DFT results

| compound | space group | case | method | remark | E_form [eV/atom] |
|---|---|---|---|---|---|
| FePt4Zn | P4/mmm, No. 123 | - | r²SCAN | doubtful: it includes the strain energy of another functional's geometry | -0.36 |
| HfSe3TeTi | Pm, No. 6 | ultrathin sheet, thickness 1 layer | r²SCAN | doubtful: it includes the strain energy of another functional's geometry | -1.27 |
| Ge2S5SeSn2 | P21, No. 4 | - | PET-MAD-S 1.6 (machine-learned potential) | doubtful: it includes the strain energy of another functional's geometry | -0.45 |
| Nb3S4 | P-3m1 | sheet, 1 layer | vdW-DF3-opt2 | - | -1.24 |